## RaGa2Br6 [No. 146], two-dimensional crystal, 4 layers
HSE06+D3(BJ) results
remark: doubtful
valence band maximum below the vacuum level: 7.4 eV

## KClF2 [R-3m], (11-20) surface, 13.0 Å film
r2SCAN meta-GGA results
valence band maximum below the vacuum level: 6.8 eV

## InGa2As3 [No. 20], (110)-oriented surface, 16.5 Å film
r2SCAN meta-GGA results
valence band maximum below the vacuum level: 4.8 eV

## Ba2GaSnAs [No. 11], (100)-oriented surface, 7.5 Å film
HSE12s+SOC results
valence band maximum below the vacuum level: 3.1 eV

## KRuO3 [No. 14], (010)-oriented surface, 8.2 Å film
HSE06 hybrid DFT results
valence band maximum below the vacuum level: 5.5 eV

## CdZn4SeTe4 [No. 160], (11-20)-oriented surface, 8.6 Å film
TM results
valence band maximum below the vacuum level: 5.4 eV

## CaZnO2 [Pnma], (001) surface, 16.0 Å film
r2SCAN+D3(BJ)-ATM results
valence band maximum below the vacuum level: 6.2 eV

## YAgS2 [No. 12], (001)-oriented surface, 12.2 Å film
DFT-LDA results
valence band maximum below the vacuum level: 5.5 eV

## ScAgF4 [No. 14], (010)-oriented surface, 10.3 Å film
HISS results
valence band maximum below the vacuum level: 8.4 eV

## PtTeCl2, neutral Te vacancy in a sheet, 32-atom cell
HSE06 hybrid DFT results
valence band maximum below the vacuum level: 7.3 eV

## Sr2Sn, (001) film, about 10 Å thick
DFT (PBEsol) results
valence band maximum below the vacuum level: 2.6 eV

## CuAsO2 [P-1], sheet, 1 layer
MS1 results
valence band maximum below the vacuum level: 4.5 eV

## ordered Bi2Se0.5Te2.5 [No. 12], (010)-oriented surface, 6.5 Å film
HSE12 results
valence band maximum below the vacuum level: 4.2 eV

## trirutile-type NiTa2O6, (001)-oriented surface, 13.5 Å film
r2SCAN meta-GGA results
valence band maximum below the vacuum level: 7.0 eV

## FrZnAs [No. 187], (11-20)-oriented surface, 10.6 Å film
DFT (PBEsol) results
valence band maximum below the vacuum level: 3.3 eV

## K3Na2I5 [Immm], (010) surface, 6.8 Å film
r2SCAN meta-GGA results
valence band maximum below the vacuum level: 6.1 eV

## Pb3S2Br2, thin (001)-oriented layer, about 8 Å thick (on the ordered crystal's own axes), with I for the outermost Br
DFT (PBEsol) results
valence band maximum below the vacuum level: 5.4 eV

## Hf4SSe6Te [No. 8], two-dimensional crystal, 2 layers
rVV10 results
valence band maximum below the vacuum level: 5.3 eV

## Rb2CdSnCl6 [No. 148], (10-10)-oriented surface, 6.6 Å film
r2SCAN+rVV10 results
valence band maximum below the vacuum level: 5.8 eV

## Ba4SbTe2Cl [I4/mmm], (100) surface, 3.4 Å film
N12 results
valence band maximum below the vacuum level: 2.8 eV

## Tl2Cu2HfS4 [No. 12], (010)-oriented surface, 7.4 Å film
DFT-LDA results
valence band maximum below the vacuum level: 5.3 eV

## CsInBr3 [No. 148], (10-10)-oriented surface, 9.4 Å film
GAM results
valence band maximum below the vacuum level: 5.3 eV

## AuGaSe2 [No. 84], (101)-oriented surface, 13.2 Å film
HSE06 hybrid DFT results
valence band maximum below the vacuum level: 6.5 eV

## Ba2MgO3 [No. 15], (001)-oriented surface, 18.7 Å film
SG4 results
valence band maximum below the vacuum level: 4.0 eV